DFT results

formula  space group  system  theory  electron affinity (EA) [eV]  measured
antimony sulfide  Pnma  2D form, 1 layer thick  DFT-LDA  4.57  -
Ruddlesden-Popper barium orthostannate (001) surface  I4/mmm  slab thickness = 13.3 Å  GGA-PBE  1.00  -
stishovite (silicon dioxide)  P42/mnm  (001) surface plane, slab thickness = 5.4 Å  GGA-PBEsol  4.00  SiO2 (amorphous): electron affinity = 0.9 eV (298 K)
B3SbAs2  Imm2  (010) surface, 10.5 Å film  r²SCAN  4.65  -
indium(III) nitride (10-10) surface  -  slab thickness = 12.4 Å  HSE  4.87  InN (P63mc): electron affinity = 5.8 eV
SrCaZn4P4  C2/m  (010) surface, 4.0 Å film  PW91  2.22  -
LiC (010) surface  Immm  slab thickness = 12.0 Å  r²SCAN  3.39  -
rubidium trisulfide (100) surface  Cmc21  slab thickness = 11.0 Å  HSE06@PBE  2.71  -
Rb5H4Cl (001) surface  I4/mmm  slab thickness = 12.4 Å  GGA-PBE  0.84  -
lithium aluminum disulfide (11-20) surface  R3m  slab thickness = 11.3 Å  HSE  3.41  -
LiBeAs (100) surface  P4/nmm  slab thickness = 11.3 Å  SCAN  2.82  -
GeAsSe  -  neutral missing germanium atom (V_Ge) (site 1 of 2) in a sheet, supercell of 24 atoms  r²SCAN  4.34  -
NaLiO8Cl2  Amm2  (010) surface, 10.2 Å film  GGA-PBE  2.32  -
WMoSe4  Pmma  2D form, 2L  GGA-PBE  3.87  -
ZnTe  P63mc  (10-10) surface, 11.1 Å film  GGA-PBEsol  3.82  ZnTe (cubic, F-43m): electron affinity = 3.5 eV
magnesia (001) surface  -  slab thickness = 8.4 Å  GGA-PBE  1.57  MgO (Fm-3m): electron affinity = 1 eV
Al2CS (11-20) surface  R3m  slab thickness = 6.9 Å  PBE+D2  3.71  -
lanthanum lutetium oxide (100) surface  P21/m  slab thickness = 11.9 Å  GGA-PBE  1.96  -
GeSi5 (11-20) surface  P3m1  d_slab = 7.8 Å, hydrogen termination  WC  3.49  -
BiSb3SeTe5  Cm  sheet, 1 layer  r2SCAN+rVV10  4.25  -
HInO2  Pmn21  (100) surface, 8.2 Å film  HSE06@PBE  4.42  -
magnesium metasilicate (001) surface  C2/m  slab thickness = 22.2 Å  r²SCAN  2.78  -
BiSbTe3  P21/m  2D form, 2L  PBE+D3(BJ)  4.32  -
auric oxide (010) surface  Fdd2  slab thickness = 9.7 Å  GGA-PBEsol  5.99  -